First-principles data

| Formula | Space group | Theory | Calculated energy band gap [eV] | observed |
|---|---|---|---|---|
| CdAs2 | No. 33 | r2SCAN+D4 | 1.3 | CdAs2 (I4122): band gap 1.0 eV (approximate value, crystalline) |
| UO3 | No. 63 | HSE06 hybrid DFT | 3.6 | UO3 (phase not stated): band gap 2.3 eV |
| SrGa2S4 | No. 66 | HSE06 hybrid DFT | 3.9 | SrGa2S4 (orthorhombic, Fddd): band gap 4.4 eV |
| InAsO4·H2O | No. 2 | HSE06 hybrid DFT | 4.4 | - |